Computed values

Ge2 Hf1 N4 O2 Si1 (P1)
functional: MACE-MPA-0+D3(BJ) (machine-learned potential)
remark: doubtful: the cell and its end members may not have kept one structure
energy of mixing from GeSiN2O and GeHfN2O in the Cm structure: 41.71 meV/atom